First-principles data

WC run on YRu2Cu3 intermetallic in P6/mmm, No. 191 finished: DOS within ~0.2 eV of E_F = 0.868 states/eV per atom
DFT-LDA run on CrIr3 intermetallic in P63/mmc, No. 194, uniaxially strained by +2.25% along [0001] finished: DOS within ~0.2 eV of E_F = 0.870 states/eV per atom, largest on-site spin moment = 0.000 Bohr magnetons, spin polarisation in the vicinity of the Fermi level = 24.72 %
DFT-LDA run on V4Cr intermetallic in R-3m, No. 166 finished: DOS within ~0.2 eV of E_F = 1.415 states/eV per atom
SCAN run on Ti5Ru3 intermetallic in P4/mmm, No. 123, under biaxial strain of +0.8% in the (100) plane finished: DOS within ~0.2 eV of E_F = 0.737 states/eV per atom
mBEEF run on Mg2Ir2Ga3 intermetallic in C2/m, No. 12, under biaxial strain of -2.4% in the (001) plane finished: DOS within ~0.2 eV of E_F = 0.337 states/eV per atom
HSE12s run on WCuAl intermetallic in Imma, No. 74 finished: DOS within ~0.2 eV of E_F = 0.215 states/eV per atom
TM run on strontium gold arsenide (SrAuAs) in P-6m2, No. 187, (0001) plane strained biaxially by +2.4%, remaining dimensions unchanged finished: DOS within ~0.2 eV of E_F = 0.207 states/eV per atom, average v_F = 3.737 10⁵ m/s, strain-induced change in total energy = 16.69 meV atom⁻¹, mean in-plane stress σ_∥ (positive = tensile) = 4.351 GPa
rMS-RPBEl run on FeB-type ZrGe finished: DOS within ~0.2 eV of E_F = 0.238 states/eV per atom
HSE12s run on BaIrO2 in Cmcm, -1% biaxial strain in the (010) plane finished: DOS within ~0.2 eV of E_F = 0.354 states/eV per atom, strain-induced change in total energy = 1.987 meV atom⁻¹, mean in-plane stress σ_∥ (positive = tensile) = -1.948 GPa
r2SCAN-L run on NiAgIr6 intermetallic in P4/mmm, No. 123, using the PtAgIr6 cell parameters finished: DOS within ~0.2 eV of E_F = 1.253 states/eV per atom, spin polarisation in the vicinity of the Fermi level = -25.08 %, largest on-site spin moment = 0.937 Bohr magnetons
GGA-PBEsol run on InCuFe2S4 in I-42m, +1.5% biaxial strain in the (001) plane finished: DOS within ~0.2 eV of E_F = 0.835 states/eV per atom, largest on-site spin moment = 2.711 Bohr magnetons, strain-induced change in total energy = 1.496 meV atom⁻¹, mean in-plane stress σ_∥ (positive = tensile) = 1.009 GPa
GGA-PBEsol run on RhCu7 intermetallic in P-6m2, No. 187 finished: DOS within ~0.2 eV of E_F = 0.407 states/eV per atom